We ran PBEsol+DMFT on NiAg2Al3 (P3m1) and found that its largest long-lived d-shell local moment in the paramagnetic state is 0.081 Bohr magnetons, its largest instantaneous d-electron local moment is 0.955 Bohr magnetons and its quasiparticle mass enhancement is 1.175.